DFT results

Compound, Symmetry, System, Functional, Density of electronic states g(E) within roughly 0.4 eV on either side of the Fermi level [states/eV per atom]
Hf2Zr4Nb2CN7, C2/m, close pair, HISS, 0.290
Ti₆N₂O, P3̄1m, -, LDA+U, 0.689
TiTaCo₂Al₄, Pmm2, "neutral Co_{Ta} center, 32-atom cell", HSEsol+SOC, 0.326
Ca₂CuN₂, I4/mmm, "neutral V_{Ca} center, 25-atom cell", r2SCAN meta-GGA, 0.660
BaCa3Al8, Cm, "neutral Ca interstitial, 36-atom cell", HSE06 hybrid DFT, 0.412
TaNbCo₅Ni, P4/mmm, "neutral V_{Ni} center, 32-atom cell", HSE06 hybrid DFT, 0.390
PtSeTe, C2/m, "neutral V_{Se} center (site 1 of 2), 36-atom cell", HSE06+D3(BJ), 0.177
TaNb2CrN2, P4/nmm, -, HSE06 hybrid DFT, 0.381